With DFT-PBEsol, we obtain for Ti3Co3Si2Ge (P-6, no. 174) (+1% biaxial strain in the (0001) plane) a net moment of 0.06 μB per atom.
Calculations on ordered Hf0.5Ti0.5S2 (P2/m, no. 10) (at 1 GPa) with PBE+D3(BJ) yield a volume of 19.3 Å³ per atom.
With PET-OMAD-S (machine-learned potential), we obtain for PbSn (R-3m, no. 166) (started as CuPt type) a volume of 28.1 Å³ per atom.
With PBE+D3, we obtain for ordered AlP0.25As0.75 (Pc, no. 7) (remark: doubtful: it includes the strain energy of another functional's geometry) an energy relative to the I-42m order of 0.882 meV/atom.